Computed values

Task: estimate the r2SCAN+rVV10 result for the (010) surface plane of Co2 Mo1 Si3 Ti3 in Amm2 (16.1 Å film).
Answer: surface energy 3.01 J/m2

Task: estimate the r2SCAN+rVV10 result for Pd2 Sc3 in P4/mbm.
Answer: calculated band gap 0.00 eV

Q: What does DFT-HSE06 give for a neutral calcium self-interstitial (Ca(i)) in Ca1 F6 In1 V1 in P312 (27-atom cell, from the pure elements) (remark: doubtful: it includes the strain energy of another functional's geometry)?
A: The defect formation energy is -2.89 eV.

Task: estimate the DFT-PBEsol result for a neutral Zr vacancy (site 1 of 2) in ZrCuGa in P-6m2 (36-atom cell, from the pure elements).
Answer: defect formation energy 3.76 eV

Task: estimate the r2SCAN+D3(BJ) result for a two-dimensional (2D) nanosheet of S2 Sn1 Zn1 in Cm (3 layers).
Answer: mean electron mass 0.33 m_e

Q: What does r2SCAN+SOC give for C3 Mo2 Ta2 in P-1?
A: The density of states within about 0.4 eV of the Fermi level is 0.386 states/eV per atom.

Q: What does HISS give for NaBaTa2O6 in Cmmm?
A: The density of states within about 0.4 eV of the Fermi level is 0.153 states/eV per atom.

Q: What does DFT-r2SCAN give for the (10-10) surface plane of Cu1 In2 Ni2 in P-3m1 (3.6 Å film) (remark: doubtful)?
A: The density of states within about 0.2 eV of the Fermi level is 0.840 states/eV per atom.